{"compound": "Ti2AlN", "space_group": "P63/mmc", "system": "neutral Al-on-N antisite, 32-atom cell", "method": "GGA-PBEsol", "average outward relaxation of the first-neighbor shell around the defect [Å]": 0.225, "largest host-atom relaxation distance [Å]": 0.225}
{"compound": "rocksalt SrSe", "system": "neutral strontium vacancy (V_Sr), 32-atom cell", "method": "r²SCAN", "average outward relaxation of the first-neighbor shell around the defect [Å]": 0.084, "largest host-atom relaxation distance [Å]": 0.084}
{"compound": "orthorhombic BaPbZr2O6", "space_group": "No. 38", "system": "neutral oxygen vacancy (V_O) (site 3 of 4), 30-atom cell", "method": "GGA-PBEsol", "average outward relaxation of the first-neighbor shell around the defect [Å]": 0.125, "largest host-atom relaxation distance [Å]": 0.452}
{"compound": "trigonal ScGaN2", "space_group": "No. 156", "system": "neutral gallium vacancy (V_Ga), 36-atom cell", "method": "GGA-PBEsol", "average outward relaxation of the first-neighbor shell around the defect [Å]": 0.285, "largest host-atom relaxation distance [Å]": 0.354}